With DFT-r2SCAN, we obtain for an O atom (bonded to 1 In, 1 Ga and 1 Zn; 3.45 Å from the defect) at interstitial H (charge -1; as H on metal; nearest metals Ga at 1.9 Å, In at 2.0 Å, Zn at 2.5 Å, In at 3.0 Å and In at 3.1 Å) in In-Ga-Zn oxide (amorphous, 2:1:1 metal atomic ratio) (remark: such values missed their lab check; a learned potential made the glass; usually not the lowest form at this charge) a ¹⁷O quadrupolar coupling constant C_Q of 4.11 MHz and a quadrupolar asymmetry parameter ηQ of 0.43.
With r²SCAN with semicore states, we obtain for an O atom (bonded to 1 In and 3 Zn at 2.03 to 2.38 Å) in a-In-Zn-O (cation ratio In:Zn = 1:2) (quenched structure 1, no defects) (remark: such values missed their lab check; a learned potential made the glass) a ¹⁷O quadrupolar coupling constant C_Q of 4.65 MHz.
With DFT-r2SCAN, we obtain for an O atom (bonded to 2 Ga and 1 Zn; 3.92 Å from the defect) at interstitial H (charge +1; as a hydroxyl; nearest metals Ga at 2.4 Å, Zn at 2.5 Å, Ga at 2.7 Å, Ga at 2.8 Å and Zn at 2.8 Å) in a-Ga-Zn-O (cation ratio Ga:Zn = 2:1) (remark: such values missed their lab check; a learned potential made the glass) a ¹⁷O quadrupolar coupling constant C_Q of 3.74 MHz and a quadrupolar asymmetry parameter ηQ of 0.49.
Calculations on an O atom (bonded to 1 In and 3 Zn; to 2 In and 2 Zn without the defect; 3.49 Å from the defect) at interstitial H (charge +1; as a hydroxyl; nearest metals Zn at 2.3 Å, In at 2.5 Å, Zn at 2.7 Å, Zn at 2.7 Å and Zn at 2.8 Å) in a-In-Zn-O (cation ratio In:Zn = 1:3) with DFT-r2SCAN (remark: such values missed their lab check; a learned potential made the glass; includes a lasting rearrangement of the glass) yield a ¹⁷O quadrupolar coupling constant C_Q of 3.40 MHz and a quadrupolar asymmetry parameter ηQ of 0.64.
Calculations on an O atom (bonded to 3 In and 1 Ga at 1.84 to 2.30 Å) in a-In-Ga-O (cation ratio In:Ga = 1:1) (quenched structure 3, no defects) with LAK on r²SCAN geometries (remark: such values missed their lab check; a learned potential made the glass) yield a ¹⁷O quadrupolar coupling constant C_Q of -2.03 MHz.
Calculations on an O atom (bonded to 4 In; 2.74 Å from the defect) at an O vacancy holding two H (charge 0; as two H on metals; the missing O was bonded to 4 In; nearest metals In at 1.8 Å, In at 2.4 Å, In at 2.5 Å, In at 3.1 Å and In at 3.7 Å) in a-In2O3 with HSE06 on r²SCAN geometries (remark: such values missed their lab check; a learned potential made the glass) yield a ¹⁷O quadrupolar coupling constant C_Q of -1.82 MHz.
With DFT-r2SCAN, we obtain for an O atom (bonded to 2 Ga and 1 Zn; 3.14 Å from the defect) at an O vacancy (charge 0; the missing O was bonded to 1 Ga and 3 Zn; nearest metals Zn at 1.7 Å, Zn at 1.8 Å, Ga at 1.8 Å, Zn at 2.6 Å and In at 3.4 Å) in a-InGaZnO4 (remark: such values missed their lab check; a learned potential made the glass) a ¹⁷O quadrupolar coupling constant C_Q of 4.40 MHz and a quadrupolar asymmetry parameter ηQ of 0.76.
Calculations on an O atom (bonded to 3 Ga; 2.49 Å from the defect) at interstitial H (charge -1; as a hydroxyl; nearest metals Ga at 2.5 Å, Ga at 2.6 Å, Ga at 2.9 Å, Ga at 3.0 Å and Zn at 3.2 Å) in amorphous In-Ga-Zn oxide (In:Ga:Zn = 1:2:1) with HSE06 on r²SCAN geometries (remark: such values missed their lab check; a learned potential made the glass; metals trap two of the electrons, and in HSE06 such forms are almost never as stable as charge +1) yield a ¹⁷O quadrupolar coupling constant C_Q of 5.48 MHz.
Calculations on an O atom (bonded to 3 In and 1 Zn; 2.80 Å from the defect) at an O vacancy (charge +2; the missing O was bonded to 4 In; nearest metals In at 2.1 Å, In at 2.2 Å, In at 2.4 Å, In at 2.8 Å and In at 3.6 Å) in a-In-Zn-O (cation ratio In:Zn = 5:1) with LAK on r²SCAN geometries (remark: such values missed their lab check; a learned potential made the glass) yield a ¹⁷O quadrupolar coupling constant C_Q of 4.55 MHz.
With LAK on r²SCAN geometries, we obtain for an O atom (bonded to 2 In and 1 Zn; 3.23 Å from the defect) at interstitial H (charge +1; as a hydroxyl; nearest metals Zn at 2.3 Å, Zn at 2.3 Å, Zn at 2.5 Å, In at 2.6 Å and In at 2.7 Å) in In-Ga-Zn oxide (amorphous, 3:1:2 metal atomic ratio) (remark: such values missed their lab check; a learned potential made the glass) a ¹⁷O quadrupolar coupling constant C_Q of 4.32 MHz.
Calculations on an O atom (bonded to 2 In and 1 Zn; 3.21 Å from the defect) at interstitial H (charge +1; as a hydroxyl; nearest metals Zn at 2.5 Å, Zn at 2.7 Å, Ga at 2.8 Å, In at 2.8 Å and In at 2.9 Å) in In-Ga-Zn oxide (amorphous, 2:2:1 metal atomic ratio) with HSE06 on r²SCAN geometries (remark: such values missed their lab check; a learned potential made the glass) yield a ¹⁷O quadrupolar coupling constant C_Q of 5.89 MHz.
With DFT-r2SCAN, we obtain for an O atom (neighbours Ga at 1.95 Å (which has 4 O), Zn at 2.05 Å (4 O), Ga at 2.14 Å (3 O), Ga at 2.19 Å (5 O); 2.92 Å from the defect) at an O vacancy (charge 0; the missing O was bonded to 2 Ga and 1 Zn; nearest metals Ga at 1.5 Å, Ga at 1.8 Å, Ga at 3.2 Å, Zn at 3.3 Å and Zn at 3.4 Å) in In-Ga-Zn oxide (amorphous, 1:1:2 metal atomic ratio) (remark: such values missed their lab check; a learned potential made the glass; includes a lasting rearrangement of the glass; the sign means little, as η is near 1) a ¹⁷O quadrupolar coupling constant C_Q of -1.70 MHz and a quadrupolar asymmetry parameter ηQ of 0.90.
Calculations on an O atom (neighbours Ga at 1.87 Å (which has 4 O), In at 2.13 Å (4 O), In at 2.28 Å (6 O), In at 2.40 Å (6 O); H at 2.15 Å; 2.15 Å from the defect) at an O vacancy holding one H (charge -1; as H on metal; the missing O was bonded to 2 In and 2 Ga; nearest metals In at 1.5 Å, Zn at 1.7 Å, In at 2.3 Å, Ga at 2.8 Å and Ga at 3.7 Å) in In-Ga-Zn oxide (amorphous, 4:2:3 metal atomic ratio) with DFT-r2SCAN (remark: such values missed their lab check; a learned potential made the glass; metals trap two of the electrons, and in HSE06 such forms are almost never as stable as charge +1) yield a ¹⁷O quadrupolar coupling constant C_Q of 3.40 MHz and a quadrupolar asymmetry parameter ηQ of 0.88.
Calculations on an O atom (bonded to 4 Zn; 2.83 Å from the defect) at an O vacancy (charge +2; the missing O was bonded to 4 Zn; nearest metals Zn at 1.9 Å, Zn at 2.4 Å, Zn at 2.7 Å, Zn at 2.8 Å and Ga at 3.1 Å) in a-Ga-Zn-O (cation ratio Ga:Zn = 1:5) with DFT-r2SCAN (remark: such values missed their lab check; a learned potential made the glass; includes a lasting rearrangement of the glass) yield a ¹⁷O quadrupolar coupling constant C_Q of 4.39 MHz and a quadrupolar asymmetry parameter ηQ of 0.12.
Calculations on an O atom (bonded to 3 In and 1 Zn at 2.07 to 2.20 Å) in a-In-Zn-O (cation ratio In:Zn = 1:1) (quenched structure 3, no defects) with r²SCAN with semicore states (remark: such values missed their lab check; a learned potential made the glass; the sign means little, as η is near 1) yield a ¹⁷O quadrupolar coupling constant C_Q of 1.24 MHz.
Calculations on an O atom (bonded to 2 In and 2 Zn; 3.36 Å from the defect) at interstitial H (charge +1; as a hydroxyl; nearest metals Zn at 2.4 Å, In at 2.7 Å, In at 2.7 Å, Zn at 2.8 Å and In at 2.9 Å) in a-In-Zn-O (cation ratio In:Zn = 2:1) with HSE06 on r²SCAN geometries (remark: such values missed their lab check; a learned potential made the glass; includes a lasting rearrangement of the glass) yield a ¹⁷O quadrupolar coupling constant C_Q of -3.59 MHz.
Calculations on an O atom (bonded to 2 In and 2 Ga at 1.88 to 2.38 Å) in amorphous In-Ga oxide (In:Ga = 2:1) (defect-free, quenched sample 1) with DFT-r2SCAN (remark: such values missed their lab check; a learned potential made the glass) yield a ¹⁷O quadrupolar coupling constant C_Q of -2.07 MHz and a quadrupolar asymmetry parameter ηQ of 0.17.
With r²SCAN with semicore states, we obtain for an O atom (bonded to 1 In and 4 Zn at 1.91 to 2.31 Å) in amorphous In-Zn oxide (In:Zn = 1:5) (defect-free, quenched sample 2) (remark: such values missed their lab check; a learned potential made the glass) a ¹⁷O quadrupolar coupling constant C_Q of 2.51 MHz.
With LAK on r²SCAN geometries, we obtain for an O atom (bonded to 3 In; 2.68 Å from the defect) at an O vacancy (charge 0; the missing O was bonded to 3 In and 1 Ga; nearest metals Ga at 1.6 Å, In at 1.9 Å, In at 2.4 Å, In at 2.5 Å and In at 3.7 Å) in a-In-Ga-O (cation ratio In:Ga = 3:1) (remark: such values missed their lab check; a learned potential made the glass) a ¹⁷O quadrupolar coupling constant C_Q of 2.97 MHz.
With DFT-r2SCAN, we obtain for an O atom (bonded to 3 Ga; 3.08 Å from the defect) at interstitial H (charge +1; as a hydroxyl; nearest metals Ga at 2.5 Å, Ga at 2.6 Å, In at 2.7 Å, Ga at 2.7 Å and In at 2.9 Å) in amorphous In-Ga oxide (In:Ga = 1:2) (remark: such values missed their lab check; a learned potential made the glass; includes a lasting rearrangement of the glass) a ¹⁷O quadrupolar coupling constant C_Q of 7.04 MHz and a quadrupolar asymmetry parameter ηQ of 0.35.
With DFT-r2SCAN, we obtain for an O atom (bonded to 2 In and 1 Zn; 2.29 Å from the defect) at an O vacancy (charge +2; the missing O was bonded to 1 In, 1 Ga and 2 Zn; nearest metals Zn at 1.7 Å, Zn at 2.1 Å, Ga at 2.3 Å, In at 2.7 Å and Zn at 3.1 Å) in In-Ga-Zn oxide (amorphous, 1:1:4 metal atomic ratio) (remark: such values missed their lab check; a learned potential made the glass) a ¹⁷O quadrupolar coupling constant C_Q of 4.62 MHz and a quadrupolar asymmetry parameter ηQ of 0.54.
With HSE06 on r²SCAN geometries, we obtain for an O atom (bonded to 2 In and 2 Zn; 3.68 Å from the defect) at interstitial H (charge +1; as a hydroxyl; nearest metals Ga at 2.5 Å, Zn at 2.6 Å, Zn at 2.6 Å, Zn at 2.7 Å and Zn at 2.7 Å) in amorphous In-Ga-Zn oxide (In:Ga:Zn = 1:3:2) (remark: such values missed their lab check; a learned potential made the glass) a ¹⁷O quadrupolar coupling constant C_Q of 2.56 MHz.
Calculations on an O atom (neighbours Ga at 1.81 Å (which has 4 O), In at 2.18 Å (7 O), In at 2.21 Å (6 O), In at 2.63 Å (5 O); 2.59 Å from the defect) at interstitial H (charge -1; as H on metal; nearest metals In at 1.9 Å, In at 2.0 Å, Ga at 2.8 Å, Ga at 3.0 Å and In at 3.1 Å) in In-Ga-Zn oxide (amorphous, 10:1:1 metal atomic ratio) with LAK on r²SCAN geometries (remark: such values missed their lab check; a learned potential made the glass; usually not the lowest form at this charge) yield a ¹⁷O quadrupolar coupling constant C_Q of 3.30 MHz and a quadrupolar asymmetry parameter ηQ of 0.45.
Calculations on an O atom (bonded to 3 Ga at 1.82 to 1.98 Å) (the lower in coupling of 2 such) in a-Ga2O3 (quenched structure 4, no defects) with r²SCAN with semicore states (remark: such values missed their lab check; a learned potential made the glass) yield a ¹⁷O quadrupolar coupling constant C_Q of -5.84 MHz.